Simulation summary

NiIr7 in Fm-3m / r²SCAN / enthalpy of formation: 0.01 eV per atom
gold diantimonide (AuSb2) in No. 205 / r2SCAN+rVV10 / enthalpy of formation: -0.06 eV per atom [lab value: formation enthalpy -19.5 kJ/mol (298 K)]
BiTeSe in No. 14 / r²SCAN / enthalpy of formation: -0.22 eV per atom
CoRuO4 in No. 65 / r²SCAN / enthalpy of formation: -1.19 eV per atom
Zn2Sn3O8 in P63mc / HSE / enthalpy of formation: -1.56 eV per atom
Ba24TiSn7O40 in No. 119 / HSE / enthalpy of formation: -2.42 eV per atom
Ru2Pt in No. 139 / r2SCAN+rVV10 / enthalpy of formation: -0.02 eV per atom
Ru16GaSi15 in No. 225 / r²SCAN / enthalpy of formation: -0.64 eV per atom
KLiZnO2 in No. 12 / r²SCAN / enthalpy of formation: -1.71 eV per atom
Y17Bi6InO36 in No. 1 / HSEsol / enthalpy of formation: -2.97 eV per atom
CdSiAsP in I212121 / HSE / enthalpy of formation: -0.23 eV per atom
CaRh6Si4 in No. 187 / r²SCAN / enthalpy of formation: -0.96 eV per atom
Fe48Sn15As in No. 42 / r²SCAN / enthalpy of formation: 0.06 eV per atom
Al10Ge2O19 in No. 1 / r²SCAN / enthalpy of formation: -2.95 eV per atom
Mn3Co2 in No. 166 / r²SCAN / enthalpy of formation: -0.13 eV per atom
Ba3NiO5 in No. 140 / r²SCAN / enthalpy of formation: -2.24 eV per atom